First-principles data

compound & space group & system & functional & remark & result \\
\hline
AlSb & F-43m & B on Al's site, neutral, 1e20 defects/cm³, 300 K, relaxation-time approximation & PBEsol (partly with r2SCAN force constants) + T-matrix and Boltzmann transport & the same calculation in r2SCAN missed its lab check & phonon frequency at 50% cumulative lattice thermal conductivity 1.1 THz; phonon mean-free-path threshold below which 50% of heat conduction occurs 680 nm \\
a stack of monoclinic HfO2(010) between Mo(110) electrodes & - & interface 2 & DFT-r2SCAN & one small model of the interface; the same calculation in HSE06 failed its lab check on electron barriers & barrier for holes between the metal Fermi level and the oxide valence band edge 3.44 eV \\
RP Sr$_5$Ti$_4$O$_{13}$ & - & (001) film at -1% biaxial strain, space group Ccce, the ideal Ruddlesden-Popper cell's axes a ≤ b & DFT (LDA) & not checked against measurements & unit-cell dimension a 3.809 Å; unit-cell dimension b 3.809 Å; c lattice parameter 35.782 Å; formula-unit volume 259.62 Å³; mean bridging-anion bond angle between neighbouring octahedra 172.7 ° \\
SiI4 adsorbed on α-cristobalite SiO2(101) with 2.4 OSiMe3 and 2.4 OH per nm² & - & coverage 0.61 per nm², intact & r2SCAN+rVV10 & not checked against measurements; distant slab atoms move, so it may depend on the cell's size; one of several forms of this termination & adsorption energy E$_{ads}$ (negative = exothermic) -0.51 eV \\
gas-phase DEA reaction GeCl$_2$Br + e⁻ → GeClBr + Cl⁻ & - & - & CCSD(T)//ωB97X-D3(BJ) & not checked against measurements & 0 K thermochemical limit for the reaction -1.59 eV \\
CHCC(O)CHC/Ir(211) & - & - & RPBE//rev-vdW-DF2 & the same calculation in rev-vdW-DF2 missed its lab check & E$_f$ [CH$_4$(g)/H$_2$O(g)/H$_2$(g) reference] 7.06 eV \\
half-Heusler MgPtSb & F$\bar{4}$3m, no. 216 & (001) surface orientation, [110] transport direction, no grain boundaries, purely diffuse surface scattering & r2SCAN + a Boltzmann size-effect model & not checked against measurements; its bulk resistivity comes from a calculation that missed its lab check & thin-film resistivity at 295 K and 5 nm thickness 23.2 μΩ cm; thin-film resistivity at 295 K and 10 nm thickness 17.6 μΩ cm; thin-film resistivity at 295 K and 20 nm thickness 14.5 μΩ cm \\
wz-GaN with a cation-site Sc concentration of 33.3% & - & (0001) film, +1% epitaxial strain, one Ga$_{32}$Sc$_{16}$N$_{48}$ SQS supercell & r2SCAN+rVV10 & - & mass density 5.078 g/cc; effective polar-mode frequency perpendicular to the c-axis 530 cm⁻¹; effective polar phonon frequency along the c axis 448 cm⁻¹ \\
rutile TiO$_2$/SnO$_2$ (110) superlattice & - & 1/3 cation-plane stacking, zero stress, Pm symmetry, ideal rutile axes a ≤ b & DFT (LDA) & the same calculation in PBEsol on the r2SCAN+rVV10 structure missed its lab check & optical relative permittivity parallel to a 4.70; ion-clamped dielectric constant along b 4.70; high-frequency dielectric constant along c 5.38 \\
pristine Cu(111) & - & reaction PhSH → SH* + C6H5* (PhSH = benzenethiol), in-plane cell area 0.88 nm² & rev-vdW-DF2//r2SCAN+rVV10 & not checked against measurements & reaction energy from the separated reactants to the adsorbed products -0.85 eV \\
amorphous In-Zn oxide (In:Zn = 1:1) & - & Zn atom (bonded to 5 O; 2.37 Å from the defect) at interstitial H (charge -1; as a hydroxyl; nearest metals Zn at 2.4 Å, Zn at 2.4 Å, Zn at 2.5 Å, In at 2.7 Å and In at 3.0 Å) & LAK on r2SCAN geometries & such values missed their lab check; a learned potential made the glass; it may ionize in a larger cell; metals trap two of the electrons, and in HSE06 such forms are almost never as stable as charge +1 & nuclear quadrupole coupling constant C_Q of ⁶⁷Zn 23.0 MHz \\
α-AlF3(01-12) at its fivefold site & - & reaction Al(Me2amd)2* + F* → Al vacancy + AlF(Me2amd)2(g) (Me2amd = N,N'-dimethylacetamidinate) at a top Al atom (originally bonded to 5 F), 1.92 nm² cell & HSE06-D3(BJ)//r2SCAN+rVV10 & not checked against measurements; a state may be metastable & etch product desorption energy 4.36 eV \\
cadmium telluride & F$\bar{4}$3m, no. 216 & substitutional P on the Te site at the (111) intrinsic stacking fault, q = -1 & DFT-r2SCAN & - & Bader charge of P at the site nearest the fault plane -0.84 e; nearest-neighbour distance of P at the site closest to the fault plane 2.51 Å; net atomic charge of P from Bader analysis, far from the fault -0.83 e; nearest-neighbor distance of P far from the fault 2.508 Å \\
amorphous TiO$_2$ surface with an OH density of 4.1 nm⁻² & - & butylphosphonic acid adsorbed, A = 1.46 nm², P = 10 Pa & transition-state theory on HSE06-D3(BJ)//r2SCAN+rVV10 & not checked against measurements; one patch of a glass that a learned potential made & log10 of the equilibrium fractional coverage of the molecular (non-dissociated) precursor state at 250 °C, ignoring its reactions 0.0 \\
unsupported 8-cation-layer (101) slab cleaved from ferroelectric o-HfO$_2$ (Pca21) & - & c as polar axis, positive polar surface functionalized with OH⁻ and negative one with H⁺, areal density 1 per 36 Å² each & HSE06 on r2SCAN+rVV10 geometries & not checked against measurements; sensitive to the arrangement of H; the k-mesh can miss a band edge & E$_{ea}$ relative to the bulk conduction-band edge (positively polarised face) 1.02 eV; E$_{vac}$ − E$_{CBM}$(bulk) at the negative polar face 0.74 eV \\
gas-phase reaction [In(OSiMe3)3]2 → 2 In(OSiMe3)3 & - & - & PBE0-D3(BJ) & not checked against measurements & Δ$_{diss}$H(298 K) 262.9 kJ mol⁻¹; reaction entropy ΔS$_r$ (298 K, 1 bar) 253 J/(mol K) \\
aluminum nitride & - & antimony on the aluminum site & r2SCAN with HSE06 band edges & an unsure finite-size correction; a charge may not be stable; such peaks were too low in GaN & emission peak energy for radiative hole capture in charge state +1 2.27 eV \\
tungsten disilicide & - & (2 1 $\bar{1}$) surface plane, C11b structure, unreconstructed, vicinal to (110), lowest-energy edge termination in PBEsol at midway chemical potentials, whose least coordinated atom is Si with 5 neighbours, stoichiometric & LDA on rescaled PBEsol geometries & not checked against measurements & workfunction 4.79 eV \\
the aqueous equilibrium [Au(H2O)2]⁺ + Cl⁻ ⇌ [AuCl(H2O)] + H2O & - & - & ωB97M-V/C-PCM//B3LYP-D4 with no outer waters & the same calculation in ωB97M-V/SMD missed its lab check & log K for binding at 25 °C 17.2 \\
free pair of neutral magnesium and lanthanum atoms & - & lowest-energy state found, with respect to the isolated atoms & scalar-relativistic ωB97M-V & not checked against measurements & pair interaction energy at an interatomic distance of 0.25 Å 7186.5 eV; pair interaction energy at an interatomic distance of 0.3 Å 4779.1 eV; pair interaction energy at an interatomic distance of 0.35 Å 3282.9 eV; pair interaction energy at an interatomic distance of 0.4 Å 2301.7 eV; pair interaction energy at an interatomic distance of 0.45 Å 1660.5 eV; pair interaction energy at an interatomic distance of 0.5 Å 1234.2 eV \\
reaction Sc(acac)* + H* → Sc* + Hacac* on Sc/Si-terminated ScSi(010) (axes c < a < b) & - & Hacac: acetylacetone (enol), acac: acetylacetonate & harmonic transition-state theory on r2SCAN+rVV10//rev-vdW-DF2 & the same calculation in rev-vdW-DF2 missed its lab check on barriers; the program warned about an electronic state; the saddle is only one stage's, and another may be higher; DFT didn't follow the whole path & lg(k$_f$/s⁻¹) at 200 °C, site-normalised, unit coverages -25.4; lg(k$_f$/s⁻¹) at 300 °C, site-normalised, unit coverages -18.7; lg(k$_f$/s⁻¹) at 400 °C, site-normalised, unit coverages -14.0; lg(k$_{rev}$/s⁻¹) at 300 °C, site-normalised, unit coverages 10.4 \\
clean (10$\bar{1}$0) surface of InN & - & reaction Be (adatom) + In (top layer) → Be (top layer) + In (adatom) (an adatom's exchange into the top layer), in-plane supercell area 1.61 nm² & RPBE//r2SCAN+rVV10 & not checked against measurements; a carrier lies partly on the slab's underside & E$_{act}$ 0.79 eV; reverse barrier height E$_b$,rev 2.52 eV \\
gaseous IrHCl & - & name: chlorohydridoiridium & ωB97M-V//ωB97X-D3(BJ) & - & cation relaxation energy (E$_{relaxed}$ − E$_{neutral}$ geometry) -0.14 eV \\
atomic N adsorbed on Si-terminated C49-TiSi2(021) (axes a < c < b) & - & - & rev-vdW-DF2 & - & Bader charge on the adsorbate (net) -2.10 e; adsorbate-induced work function change, one adsorbate per 1.36 nm² -0.09 eV; highest-frequency harmonic mode of the adsorbate 821 cm⁻¹ \\
gas-phase dissociative electron attachment e⁻ + Ge(vinyl) → Ge + C2H3⁻ & - & - & r2SCAN-D4//ωB97X-D3(BJ) & not checked against measurements; an atom's spin-orbit lowering may be too small & 0 K thermochemical limit for the reaction 2.47 eV \\
GaN in the flat-layer P6_3/mmc-type hexagonal structure (planarity imposed), 8.33% of cation sites occupied by Y & - & -1% biaxial strain relative to the wurtzite phase's (0001) plane, one Ga$_{44}$Y$_4$N$_{48}$ SQS cell & DFT (LDA) & not checked against measurements & a-axis length 3.174 Å; c-axis lattice constant 5.232 Å \\
cleavage of the HfBr–Br bond in gas-phase HfBr$_2$ & - & - & ωB97M-V//ωB97X-D3(BJ) & not checked against measurements; includes a large, rough spin-orbit shift; spin-contaminated & D_0 4.53 eV \\
pseudomorphic Zr overlayer on bare TiN(111)-Ti & - & - & DFT-PBEsol & the same calculation in r2SCAN+rVV10 missed its lab check on wetting; the slab's magnetism may be an artefact; a layer relaxed to another structure in this method & formation energy per atom of monolayer 1 relative to the unstrained bulk metal (negative = wetting) -0.19 eV; energy per atom to add ML 2, referenced to strain-free bulk metal 0.10 eV; change in surface energy on adding the first monolayer, relative to the bulk metal -0.40 J/m2; −E$_{ads}$ per atom for the first monolayer, relative to free atoms (positive = bound) 6.98 eV \\
the aqueous cleavage of the Si-O bond of Si(OH)3-OSiH3 (a cluster model of SiO2) by water (helped by H2PO4⁻) & - & 3 further explicit waters, etchant at 1 mol/L, associative path & PBE0-D3(BJ)/SMD//B3LYP-D4 & this method missed its lab check & Gibbs free energy of the reactant complex relative to the separated reactants at 25 °C 3.6 kJ mol⁻¹; G(TS1) − G(separated reactants) for Si–O formation at 25 °C 51.8 kJ mol⁻¹; ΔG(INT1, adduct) at 25 °C relative to separated reactants 41.9 kJ mol⁻¹; relative free energy of the second transition structure (H transfer) at 25 °C, with the sum of the isolated reactants set to zero 49.7 kJ mol⁻¹; free energy of intermediate 2 (an adduct) with respect to the isolated reactants at 25 °C 47.1 kJ mol⁻¹; free energy of the third transition state (Si-O bond breaking with hydrogen transfer) with respect to the isolated reactants at 25 °C 54.5 kJ mol⁻¹ \\
H-terminated Si(100)-(2×1) with one H per dimer atom & - & reaction Si-H* + HfBr4 → Si-HfBr3* + HBr (ligand exchange on a hydrogen-ended surface), in-plane supercell area 1.18 nm² & transition-state theory on ωB97M-V//r2SCAN+rVV10 & not checked against measurements; the products lie above the transition state & log10 of the reaction rate per free site in s⁻¹ from the gas at 1 Torr and 100 °C -15.7; log10 of the reaction rate per free site in s⁻¹ from the gas at 1 Torr and 200 °C -12.1; log10 of the reaction rate per free site in s⁻¹ from the gas at 1 Torr and 300 °C -9.7; log10 of the reaction rate per free site in s⁻¹ from the gas at 1 Torr and 400 °C -8.0; log10(k/s⁻¹) from the adsorbed state at 100 °C -10.6; log10(k/s⁻¹) from the adsorbed state at 200 °C -5.5 \\
fluorine interstitial (F_i) in low-density amorphous InGaZnO$_4$, density 5.24 g/cc & - & fluoride site at q = -1, bond lengths F–Zn 1.96 Å and F–In 2.17 Å, E$_F$ at the CBM, referenced to ½F$_2$ & DD-PBE0 & a learned potential made the glass; not checked against measurements; one site in one model & formation energy in charge state -1 -3.91 eV \\
In_3 cluster on monolayer MoS$_2$ & - & most stable horizontal arrangement & r2SCAN+rVV10 & - & shortest In-In bond length in the cluster 3.08 Å; d$_{min}$(S_surf) 2.69 Å; q$_B$(cluster) 0.94 e; net spin magnetization of the cluster by Hirshfeld partitioning 0.7 Bohr magnetons; metal–support adhesion energy of the whole cluster, with the free cluster held in its adsorbed shape (positive if bound) 1.94 eV \\